Calculated properties

[r2SCAN+rVV10] ThTe2 (P6_3/m, hexagonal), (11-20) facet: surface energy per unit area = 0.45 J/m²
[DFT-r2SCAN] K7LiSc8Cl16F16 (Fmm2, orthorhombic), (021) facet: surface energy per unit area = 0.38 J/m²
[DFT-r2SCAN] Th (Im-3m), (100) surface: surface energy per unit area = 1.15 J/m²
[DFT-PBE] La2InGe2 (P4/mbm, tetragonal), (110) facet: surface energy per unit area = 0.81 J/m²
[DFT-PBE] BaNiSn3 (I4mm, tetragonal), (112) facet, ISPIN = 1: surface energy per unit area = 0.58 J/m²
[DFT-r2SCAN] Rh2CdGe (P4/mmm), (001) surface: surface energy per unit area = 1.40 J/m²
[r2SCAN+rVV10] Na3TaI2F6 (P-3), (01-12) surface: surface energy per unit area = 0.19 J/m²
[r2SCAN+rVV10] Mg(OH)2 (R-3m, rhombohedral), (0001) facet: surface energy per unit area = 0.22 J/m²